DFT results

When Hg3PI3 [Pm] is calculated with PET-OMAD-S (machine-learned potential), the bulk modulus K is 17 GPa.
When LiCa2NTe [P4/mmm, #123] is calculated with DFT (PBEsol), the bulk modulus K is 59 GPa.